Calculated properties

DD-r²SCAN run on monoclinic HfO2 (P2_1/c), oxygen divacancy (V(O)–V(O)), 4-fold Hf-coordinated O site (mean distance 2.20 Å) and 4-fold Hf-coordinated O site (mean distance 2.20 Å), total magnetic moment 0 μB for q = 0 and 1 μB for q = -1, metastable configuration for q = 0 (remark: such barriers missed their lab check, and real ones can be far lower) finished: E_b,n (classical, CC diagram, q = 0 before capture) = 0.10 eV, nonradiative electron capture barrier in the Marcus approximation, charge state 0 before capture = 0.09 eV
DD-r²SCAN run on beta-Si3N4, C at the Si position complexed with Ti at the Si position (C(Si)–Ti(Si)), overall spin moment 0 μB when the defect charge is -2, 1 μB when it is -3, metastable arrangement when it is -2 (remark: it has rearranged away from the named sites; such barriers missed their lab check, and real ones can be far lower) finished: E_b,n (classical, CC diagram, q = -2 before capture) = 0.62 eV, nonradiative electron capture barrier in the Marcus approximation, charge state -2 before capture = 0.59 eV
r2SCAN run on 4H-SiC, Mg at the Si position complexed with a H interstitial (Mg(Si)–H(i)), quasi-cubic (k) Si site, total magnetic moment 2 μB for q = +1 and 1 μB for q = 0, metastable configuration for q = +1 (remark: one charge would lose its carrier to a band; such barriers missed their lab check, and real ones can be far lower) finished: height of the crossing point above the initial-state minimum in the configuration coordinate diagram, hole capture at q = 0 = 0.05 eV, E_b (Marcus), hole capture, q = 0 = 0.05 eV
HISS run on beta-Ga2O3, N at the O position complexed with a vacancy on the O sublattice (N(O)–V(O)), 4-fold Ga-coordinated O site (mean distance 2.01 Å) and 3-fold Ga-coordinated O site (mean distance 1.87 Å), total magnetic moment 1 μB for q = +2 and 0 μB for q = +1, metastable configuration for q = +1 (remark: the host also self-traps holes; such barriers missed their lab check, and real ones can be far lower) finished: height of the crossing point above the initial-state minimum in the configuration coordinate diagram, hole capture at q = +1 = 0.74 eV, E_b (Marcus), hole capture, q = +1 = 0.66 eV
r2SCAN run on monoclinic ZrO2 (P2_1/c), Au at the Zr position (Au(Zr)), overall spin moment 1 μB when the defect charge is -2, 0 μB when it is -3, metastable arrangement when it is -2 (remark: it has rearranged away from the named sites; one vibration describes it poorly; the host also self-traps holes; such barriers missed their lab check, and real ones can be far lower) finished: height of the crossing point above the initial-state minimum in the configuration coordinate diagram, hole capture at q = -3 = 0.43 eV, E_b (Marcus), hole capture, q = -3 = 0.07 eV
DD-r²SCAN run on quartz (SiO2) (P3_221), B at the Si position complexed with a Cu interstitial (B(Si)–Cu(i)), overall spin moment 1 μB when the defect charge is -1, 0 μB when it is -2, metastable arrangement when it is -2 (remark: one charge is never the lowest (negative U); such barriers missed their lab check, and real ones can be far lower) finished: E_b,n (classical, CC diagram, q = -1 before capture) = 0.02 eV, nonradiative electron capture barrier in the Marcus approximation, charge state -1 before capture = 0.03 eV
r2SCAN run on c-Si, substitutional Bi dopant complexed with a substitutional C dopant (Bi(Si)–C(Si)), total magnetic moment 1 μB for q = 0 and 0 μB for q = -1 (remark: such barriers missed their lab check, and real ones can be far lower) finished: E_b,n (classical, CC diagram, q = 0 before capture) = 0.01 eV, nonradiative electron capture barrier in the Marcus approximation, charge state 0 before capture = 0.01 eV, E_b (Marcus), hole capture, q = -1 = 0.95 eV
DD-r²SCAN run on rutile TiO2, Re at the Ti position (Re(Ti)), overall spin moment 1 μB when the defect charge is +2, 2 μB when it is +1, metastable arrangement when it is +1 (remark: depends on the cell's size; the host also self-traps holes; such barriers missed their lab check, and real ones can be far lower) finished: height of the crossing point above the initial-state minimum in the configuration coordinate diagram, hole capture at q = +1 = 0.57 eV, E_b (Marcus), hole capture, q = +1 = 0.58 eV
r2SCAN run on alpha-Al2O3 (R-3c), interstitial Fe, net spin 1 μB at charge -1 and 2 μB at charge -2 (remark: one charge is never the lowest (negative U); the spin is unsure; a lower electronic state was found; the carrier changes its orbital on the way; one vibration describes it poorly; from an extrapolated curve; such barriers missed their lab check, and real ones can be far lower) finished: E_b,n (classical, CC diagram, q = -1 before capture) = 0.65 eV, nonradiative electron capture barrier in the Marcus approximation, charge state -1 before capture = 0.25 eV, E_b (Marcus), hole capture, q = -2 = 2.41 eV
r2SCAN run on monoclinic InGaZnO4 (P2/m), Al at the Ga position complexed with a vacancy on the Zn sublattice (Al(Ga)–V(Zn)), ordered cations, spin moment of 0 μB in the 0 charge state and 1 μB in the -1 charge state, with the 0 state in a metastable geometry (remark: one charge is never the lowest (negative U); may be a broken-symmetry spin state; such barriers missed their lab check, and real ones can be far lower) finished: E_b,n (classical, CC diagram, q = 0 before capture) = 1.26 eV
HSE06 run on HfZrO4 (Pc), Mg at the Hf position complexed with a H interstitial (Mg(Hf)–H(i)), overall spin moment 1 μB when the defect charge is 0, 0 μB when it is -1, metastable arrangement when it is 0 (remark: one charge is never the lowest (negative U); such barriers missed their lab check, and real ones can be far lower) finished: E_b,n (classical, CC diagram, q = 0 before capture) = 1.42 eV
HISS run on bixbyite In2O3 (Ia-3), N at the O position complexed with a vacancy on the O sublattice (N(O)–V(O)), overall spin moment 1 μB when the defect charge is +2, 0 μB when it is +1, metastable arrangement when it is +1 (remark: one charge is never the lowest (negative U); such barriers missed their lab check, and real ones can be far lower) finished: E_b,n (classical, CC diagram, q = +2 before capture) = 0.09 eV, nonradiative electron capture barrier in the Marcus approximation, charge state +2 before capture = 0.06 eV
HISS run on wurtzite AlN (P63mc), Pd on Al's site, net spin 1 μB at charge +2 and 2 μB at charge +1 (remark: such barriers missed their lab check, and real ones can be far lower) finished: height of the crossing point above the initial-state minimum in the configuration coordinate diagram, hole capture at q = +1 = 0.02 eV, E_b (Marcus), hole capture, q = +1 = 0.03 eV